Calculated properties

crystal	system	method	remark	initial-state O 1s binding-energy shift (relative to its element's mean in the defect-free film) [eV]	initial-state O 1s binding-energy shift (relative to the same atom without the defect) [eV]
a-InGaO (In:Ga = 1:5)	O atom (bonded to 3 Ga; 3.56 Å from the defect) at an O vacancy (charge +2; the missing O was bonded to 1 In and 2 Ga; nearest metals Ga at 2.1 Å, Ga at 2.3 Å, In at 2.4 Å, Ga at 3.1 Å and Ga at 3.2 Å)	r2SCAN meta-GGA	not checked against measurements; a learned potential made the glass; includes a lasting rearrangement of the glass; without the cell's charged background, about 0.2 eV higher per unit of positive charge; with the core hole its sign may differ	0.16	-0.28